First-principles data

crystal  space group  functional  result
Al2CO  P-4m2  DFT-r2SCAN  nearest-neighbour Al–C distance 1.91 Å; nearest-neighbour Al–O distance 1.96 Å
La4IrGe2  C2/m  DFT-r2SCAN  shortest Ge–Ge distance 2.66 Å; nearest-neighbour La–Ir distance 2.75 Å
CsK2Ag3Sb2  R-3m  r2SCAN+rVV10  nearest-neighbour Ag–Sb distance 2.71 Å; nearest-neighbour K–Sb distance 3.58 Å; nearest-neighbour Cs–Sb distance 4.00 Å
Sc4CuAgAu2  R-3m  DFT-r2SCAN  nearest-neighbour Sc–Cu distance 2.83 Å; nearest-neighbour Sc–Au distance 2.87 Å; nearest-neighbour Sc–Ag distance 2.93 Å
RbSrInO3  Cmcm  DFT-r2SCAN  nearest-neighbour In–O distance 2.05 Å; nearest-neighbour Sr–O distance 2.34 Å; nearest-neighbour Rb–O distance 3.03 Å
Zr4C3  C2/m  DFT-r2SCAN  nearest-neighbour Zr–C distance 2.26 Å
Mg2AgIn  Pmm2  DFT-r2SCAN  nearest-neighbour Mg–Ag distance 2.98 Å; nearest-neighbour Mg–In distance 2.99 Å
LaPuCl6  P-6  r2SCAN+U  nearest-neighbour Pu–Cl distance 2.92 Å; nearest-neighbour La–Cl distance 2.95 Å
YInBi2  P4/mmm  r2SCAN+rVV10  shortest Bi–Bi distance 3.13 Å; nearest-neighbour Y–In distance 3.27 Å
CaLa2Al  P4/mmm  DFT-r2SCAN  nearest-neighbour La–Al distance 3.25 Å; shortest Ca–Ca distance 3.71 Å
Ti5NiRu4  P4/mmm  DFT-r2SCAN  nearest-neighbour Ti–Ni distance 2.61 Å; nearest-neighbour Ti–Ru distance 2.64 Å
La3Ni3Zn  Cmcm  DFT-r2SCAN  nearest-neighbour Ni–Zn distance 2.53 Å; shortest Ni–Ni distance 2.64 Å; nearest-neighbour La–Ni distance 2.87 Å